Computed values

r2SCAN predicts that Zr5Mn4Ni (P4/mmm) has a ΔHf of -0.08 eV atom⁻¹.

r2SCAN+U predicts that K3LiV2Cl9 (C2/m) has a ΔHf of -1.89 eV atom⁻¹.